vapor-phase HI addition to MoO2I2 producing MoO(OH)I3 by ωB97M-V//ωB97X-D3(BJ) (remark: not checked against measurements; part of the path wasn't followed, so the barrier may be higher) → activation enthalpy at 298 K (from separated reactants, singlet path) 62.8 kJ/mol
the gas-phase reaction MoO2Br2 + NH3 → MoO2Br(NH2) + HBr by r²SCAN-D4//PBE0-D3(BJ) (remark: not checked against measurements; the barrier from the reactants' complex may be much higher) → activation enthalpy at 298 K (one step, from separated reactants) 63.1 kJ/mol